First-principles data

substrate-free (100) film of beta-Ga₂O₃ (C2/m) made up of 6 cationic layers, indexed on a 12.2 × 3.0 × 5.8 Å cell, 2×1 cell, bare, doped with 1 Sn for Ga and 1 N for O per 35 Å² cell, dopants in the second cation layer | r²SCAN+rVV10 (remark: this method missed its lab check) | segregation energy from the film's middle (negative if favorable) -0.088 eV per Sn